DFT results

HSE06 on r2SCAN geometries run on amorphous oxide with a metal composition of In:Ga:Zn = 1:4:1, O atom (bonded to 1 Ga and 2 Zn; 2.76 Å from the defect) at an O vacancy holding two H (charge +2; as one H on metal and a hydroxyl; the missing O was bonded to 3 Ga; nearest metals Ga at 1.5 Å, Zn at 2.9 Å, Ga at 3.0 Å, Ga at 3.0 Å and Ga at 3.0 Å) (remark: such values missed their lab check; a learned potential made the glass; includes a lasting rearrangement of the glass) finished: ¹⁷O C_Q = 5.12 MHz
HSE06 on r2SCAN geometries run on amorphous In-Ga-Zn oxide (In:Ga:Zn = 1:3:6), O atom (bonded to 2 Ga and 1 Zn; 3.46 Å from the defect) at an O vacancy holding one H (charge -1; as H on metal; the missing O was bonded to 1 Ga and 3 Zn; nearest metals Zn at 1.9 Å, Zn at 2.0 Å, Ga at 2.1 Å, Zn at 2.7 Å and Ga at 2.8 Å) (remark: such values missed their lab check; a learned potential made the glass; metals trap two of the electrons, and in HSE06 such forms are almost never as stable as charge +1) finished: ¹⁷O C_Q = 3.90 MHz
r²SCAN run on a-GaZnO (Ga:Zn = 5:1), O atom (bonded to 2 Ga and 2 Zn; to 2 Ga and 1 Zn without the defect; 2.45 Å from the defect) at interstitial H (charge -1; as a hydroxyl; nearest metals Zn at 2.5 Å, Ga at 2.5 Å, Ga at 2.5 Å, Ga at 2.6 Å and Ga at 2.8 Å) (remark: such values missed their lab check; a learned potential made the glass; metals trap two of the electrons; includes a lasting rearrangement of the glass) finished: ¹⁷O C_Q = -2.93 MHz, EFG tensor asymmetry = 0.55
HSE06 on r2SCAN geometries run on amorphous oxide with a metal composition of In:Ga:Zn = 1:2:1, O atom (bonded to 1 In, 1 Ga and 1 Zn; 3.72 Å from the defect) at an O vacancy holding one H (charge +1; as H on metal; the missing O was bonded to 1 In and 2 Ga; nearest metals Ga at 1.6 Å, Ga at 2.8 Å, In at 2.8 Å, In at 2.9 Å and Zn at 3.2 Å) (remark: such values missed their lab check; a learned potential made the glass) finished: ¹⁷O C_Q = 5.04 MHz
LAK on r2SCAN geometries run on amorphous In-Ga oxide (In:Ga = 1:2), O atom (bonded to 1 In and 2 Ga at 1.83 to 2.31 Å), defect-free, quenched sample 6 (remark: such values missed their lab check; a learned potential made the glass) finished: ¹⁷O C_Q = 4.46 MHz
LAK on r2SCAN geometries run on amorphous oxide with a metal composition of In:Ga:Zn = 3:1:1, O atom (bonded to 3 In and 1 Ga at 2.08 to 2.28 Å), pristine structure from quench run 5 (remark: such values missed their lab check; a learned potential made the glass) finished: ¹⁷O C_Q = 1.89 MHz
LAK on r2SCAN geometries run on amorphous oxide with a metal composition of In:Ga:Zn = 3:2:1, O atom (bonded to 2 In, 1 Ga and 1 Zn; 3.35 Å from the defect) at interstitial H (charge +1; as a hydroxyl; nearest metals In at 2.6 Å, In at 2.6 Å, Ga at 2.6 Å, Ga at 2.7 Å and In at 3.0 Å) (remark: such values missed their lab check; a learned potential made the glass) finished: ¹⁷O C_Q = 3.00 MHz
r²SCAN run on amorphous InGaZnO4 (a-InGaZnO4), O atom (neighbours Ga at 1.85 Å (which has 4 O), Zn at 2.01 Å (2 O), In at 2.11 Å (5 O); 3.26 Å from the defect) at an O vacancy with one H 2.2 Å away (charge -1; as H on metal; the missing O was bonded to 1 Ga and 2 Zn; the metals nearest to the vacant site are Zn at 1.6 Å, Ga at 1.7 Å, Zn at 1.7 Å, Zn at 2.7 Å and Zn at 3.3 Å) (remark: such values missed their lab check; a learned potential made the glass; it may ionize in a larger cell; metals trap two of the electrons, and in HSE06 such forms are almost never as stable as charge +1) finished: ¹⁷O C_Q = 5.82 MHz, EFG tensor asymmetry = 0.24
LAK on r2SCAN geometries run on a-InZnO (In:Zn = 1:5), O atom (bonded to 3 In and 1 Zn; 3.00 Å from the defect) at interstitial H (charge -1; as H on metal; nearest metals Zn at 1.7 Å, Zn at 1.7 Å, Zn at 2.1 Å, Zn at 2.6 Å and In at 3.1 Å) (remark: such values missed their lab check; a learned potential made the glass; usually not the lowest form at this charge; the sign means little, as η is near 1) finished: ¹⁷O C_Q = 1.67 MHz
HSE06 on r2SCAN geometries run on amorphous oxide with a metal composition of In:Ga:Zn = 5:1:6, O atom (bonded to 2 In and 1 Zn; 2.87 Å from the defect) at an O vacancy holding one H (charge +1; as H on metal; the missing O was bonded to 2 In and 1 Ga; nearest metals Ga at 1.8 Å, In at 2.5 Å, In at 2.5 Å, Zn at 3.2 Å and In at 3.6 Å) (remark: such values missed their lab check; a learned potential made the glass) finished: ¹⁷O C_Q = 4.84 MHz
r²SCAN run on a-InZnO (In:Zn = 2:1), O atom (bonded to 3 In and 1 Zn; 3.24 Å from the defect) at an O vacancy (charge +2; the missing O was bonded to 3 In; nearest metals In at 1.9 Å, In at 2.2 Å, In at 2.5 Å, In at 3.0 Å and In at 3.2 Å) (remark: such values missed their lab check; a learned potential made the glass) finished: ¹⁷O C_Q = -2.15 MHz, EFG tensor asymmetry = 0.51
HSE06 on r2SCAN geometries run on a-GaZnO (Ga:Zn = 1:1), O atom (bonded to 3 Ga; 3.65 Å from the defect) at an O vacancy (charge +2; the missing O was bonded to 2 Ga and 1 Zn; nearest metals Ga at 2.0 Å, Ga at 2.4 Å, Zn at 2.7 Å, Ga at 3.5 Å and Ga at 3.7 Å) (remark: such values missed their lab check; a learned potential made the glass) finished: ¹⁷O C_Q = -2.67 MHz
HSE06 on r2SCAN geometries run on amorphous oxide with a metal composition of In:Ga:Zn = 5:1:3, O atom (bonded to 2 In and 2 Zn; 2.80 Å from the defect) at an O vacancy (charge +2; the missing O was bonded to 2 In and 2 Zn; nearest metals In at 2.1 Å, Zn at 2.4 Å, In at 2.5 Å, Zn at 2.7 Å and Zn at 2.9 Å) (remark: such values missed their lab check; a learned potential made the glass; includes a lasting rearrangement of the glass) finished: ¹⁷O C_Q = 2.47 MHz
LAK on r2SCAN geometries run on amorphous oxide with a metal composition of In:Ga:Zn = 2:1:3, O atom (of a hydroxyl; neighbours Zn at 2.05 Å (which has 5 O), Zn at 2.06 Å (5 O), In at 2.21 Å (6 O); H at 0.985 Å; 0.98 Å from the defect) at interstitial H (charge -1; as a hydroxyl; nearest metals In at 2.3 Å, In at 2.5 Å, Zn at 2.5 Å, Zn at 2.6 Å and Zn at 2.7 Å) (remark: such values missed their lab check; a learned potential made the glass; metals trap two of the electrons, and in HSE06 such forms are almost never as stable as charge +1) finished: ¹⁷O C_Q = -5.70 MHz, EFG tensor asymmetry = 0.15
LAK on r2SCAN geometries run on amorphous oxide with a metal composition of In:Ga:Zn = 1:1:4, O atom (bonded to 2 In and 2 Zn at 1.96 to 2.19 Å), pristine structure from quench run 5 (remark: such values missed their lab check; a learned potential made the glass) finished: ¹⁷O C_Q = -1.64 MHz
LAK on r2SCAN geometries run on amorphous oxide with a metal composition of In:Ga:Zn = 10:1:1, O atom (bonded to 2 In and 1 Zn; 2.65 Å from the defect) at interstitial H (charge -1; as H on metal; nearest metals In at 1.9 Å, In at 2.0 Å, Zn at 2.5 Å, In at 3.0 Å and In at 3.6 Å) (remark: such values missed their lab check; a learned potential made the glass; usually not the lowest form at this charge) finished: ¹⁷O C_Q = -4.76 MHz